Within WC, Fe4NiAl5 (P4/mmm, tetragonal) is found to have a magnetic moment of 0.22 μB/atom. Co3PtNi2 (P2/m, monoclinic) was studied in r²SCAN+rVV10, where its magnetic moment equals 1.26 μB/atom.